Calculated properties

the reaction Pt(CH3)3(Cp)* → Pt(CH3)2(Cp)* + CH3* on Pt(111) was studied in rev-vdW-DF2, where its Pt-C distance in the transition state (breaking bond) equals 3.42 Å, its magnitude of the transition state's imaginary frequency (rigid slab) equals 45 cm-1, its net Bader charge on the adsorbate in the transition state equals 0.27 e and its zero-point correction to the forward barrier equals -0.15 eV.